Ge-alloyed polar Pca2₁ Hf0.5Zr0.5O2 with Ge on 6.25% of cation sites ((001) film, -1% biaxial strain, one Hf15Zr15Ge2O64 SQS) was studied in DFT-r2SCAN (remark: not checked against measurements), where its direction-averaged clamped-strain static permittivity equals 23.9, its static relative permittivity εr along the film normal at constant strain equals 26.9, its average high-frequency dielectric constant ε∞ equals 4.83, its εa at fixed strain (static, long axis) equals 19.3, its ε22^S (static) equals 25.6 and its static k value along the polar c axis at fixed strain equals 26.9. HfO2:Ce (6.25 cat%) in the monoclinic P21/c phase (on a (111) polar-phase template at -2% epitaxial strain, in its own energetically favored orientation, one Hf30Ce2O64 quasirandom configuration) was studied in DFT-PBEsol (remark: not checked against measurements; the monoclinic phase is strongly distorted), where its direction-averaged clamped-strain static permittivity equals 23.2, its εzz(0) at fixed strain, z along the film normal, long axis ≈55° and twofold axis ≈55° from z, z within its acute angle equals 22.6, its average high-frequency dielectric constant ε∞ equals 5.11, its lowest principal static dielectric constant at constant strain equals 16.7, its ε2^S (static, ε1^S ≤ ε2^S ≤ ε3^S, principal values) equals 22.1 and its greatest principal value of the static relative permittivity tensor at zero strain change equals 30.7. Within DFT-r2SCAN, the monoclinic polymorph of HfO2 (space group P21/c) (on a (101) polar-phase template at +1% epitaxial strain, each phase in its own minimum-energy orientation) (remark: not checked against measurements; the monoclinic phase is strongly distorted; functionals disagree widely) is found to have a direction-averaged clamped-strain static permittivity of 29.3, a static permittivity normal to the film (at fixed strain, with its long axis at about 45° to the film's normal, its twofold axis in the film's plane and the normal within its acute angle) of 22.4, a lowest principal static dielectric constant at constant strain of 17.5, an ε2^S (static, ε1^S ≤ ε2^S ≤ ε3^S, principal values) of 27.3 and a greatest principal value of the static relative permittivity tensor at zero strain change of 43.2. Within DFT-PBEsol, charge-compensated Y-doped tetragonal ZrO2 (P42/nmc) with Y on 6.25% of cation sites and vacancies on 1.56% of O sites (on a (001) polar-phase template at +1% epitaxial strain, in its own energetically favored orientation, one Zr30Y2O63 quasirandom configuration) (remark: the same calculation in r2SCAN+rVV10 missed its lab check) is found to have a direction-averaged clamped-strain static permittivity of 64.1, a static εzz at fixed strain, z along the film normal and the fourfold axis normal to z of 80.5, a lowest principal static dielectric constant at constant strain of 21.1, an ε2^S (static, ε1^S ≤ ε2^S ≤ ε3^S, principal values) of 69.8 and a greatest principal value of the static relative permittivity tensor at zero strain change of 101.5. Within DFT-PBEsol, HfO2:Al,Ge (P21/c monoclinic), Al on 12.5% and Ge on 6.25% of cation sites, compensating vacancies on 3.12% of O sites (zero stress, one Hf26Al4Ge2O62 special quasirandom structure (SQS)) is found to have a direction-averaged clamped-strain static permittivity of 18.8, a lowest principal static dielectric constant at constant strain of 16.4, an ε2^S (static, ε1^S ≤ ε2^S ≤ ε3^S, principal values) of 19.4 and a greatest principal value of the static relative permittivity tensor at zero strain change of 20.5. Within DFT-r2SCAN, polar orthorhombic (Pca21) ZrO2 with Sr on 3.12% of the cation sites and compensating vacancies on 1.56% of the O sites ((001) film at +1% biaxial strain, one quasi-random Zr31SrO63 cell) (remark: not checked against measurements) is found to have a direction-averaged clamped-strain static permittivity of 27.4, a static relative permittivity εr along the film normal at constant strain of 29.6, an average high-frequency dielectric constant ε∞ of 4.96, an εa at fixed strain (static, long axis) of 22.8, an ε22^S (static) of 29.7 and a static k value along the polar c axis at fixed strain of 29.6. Within r2SCAN+rVV10, polar orthorhombic (Pca21) ZrO2 with Mg on 3.12% of the cation sites and compensating vacancies on 1.56% of the O sites ((111) film at -3% biaxial strain, one quasi-random Zr31MgO63 cell) (remark: not checked against measurements) is found to have a direction-averaged clamped-strain static permittivity of 24.3, a static relative permittivity εr along the film normal at constant strain of 26.2, an average high-frequency dielectric constant ε∞ of 4.99, an εa at fixed strain (static, long axis) of 19.8, an ε22^S (static) of 23.9 and a static k value along the polar c axis at fixed strain of 29.3. rutile TiO2 (single-domain (001) film, 50% of the misfit to SnO2 accommodated elastically, I-4 structure, referred to ideal rutile axes a ≤ b, 0 K, constant-strain conditions) was studied in r2SCAN+rVV10 with PBEsol's Born charges and ε∞ (remark: this method missed its lab check; its symmetry isn't settled; undoped rutile TiO2 comes out much too soft), where its orientationally averaged static dielectric constant equals 211, its out-of-plane ε(0) equals 304, its a-axis static dielectric constant equals 164, its static dielectric tensor component εbb equals 164 and its c-axis static dielectric constant equals 304. Within DFT-PBEsol, perovskite SrTiO3 with 1 La for Sr and 1 Li for Sr in 8 formula units (lowest arrangement found, stress-free, space group Amm2, pseudocubic axes a ≤ b ≤ c, single domain at 0 K and fixed strain) (remark: the same calculation in r2SCAN+rVV10 missed its lab check; the cell is polar, so this may be a frozen ferroelectric's response; omits the quantum motion that keeps real SrTiO3 non-polar) is found to have an orientationally averaged static dielectric constant of 101, an a-axis static dielectric constant of 170, a static dielectric tensor component εbb of 66.6 and a c-axis static dielectric constant of 66.6. Pb-doped monoclinic ZrO2 (P21/c) with Pb on 9.38% of cation sites and charge-compensating vacancies on 4.69% of O sites (zero stress, one Zr29Pb3O61 special quasirandom structure (SQS)) was studied in DFT-PBEsol, where its direction-averaged clamped-strain static permittivity equals 22.7, its lowest principal static dielectric constant at constant strain equals 19.3, its ε2^S (static, ε1^S ≤ ε2^S ≤ ε3^S, principal values) equals 24.3 and its greatest principal value of the static relative permittivity tensor at zero strain change equals 24.7. HfO2:La,Ti (P21/c monoclinic), La on 12.5% and Ti on 6.25% of cation sites, compensating vacancies on 3.12% of O sites (zero stress, one Hf26La4Ti2O62 special quasirandom structure (SQS)) was studied in DFT-HSE06, where its direction-averaged clamped-strain static permittivity equals 20.3, its lowest principal static dielectric constant at constant strain equals 16.8, its ε2^S (static, ε1^S ≤ ε2^S ≤ ε3^S, principal values) equals 21.6 and its greatest principal value of the static relative permittivity tensor at zero strain change equals 22.5. Hf-alloyed SrTiO3 perovskite with 4 Hf on the Ti sublattice per 8 formula units (one quasi-random cell, stress-free, space group Cc, pseudocubic axes a ≤ b ≤ c, single domain at 0 K and fixed strain) was studied in DFT (LDA) (remark: the same calculation in r2SCAN+rVV10 missed its lab check; the cell is polar, so this may be a frozen ferroelectric's response; its symmetry isn't settled; omits the quantum motion that keeps real SrTiO3 non-polar), where its orientationally averaged static dielectric constant equals 72.1, its a-axis static dielectric constant equals 92.5, its static dielectric tensor component εbb equals 61.8 and its c-axis static dielectric constant equals 61.8.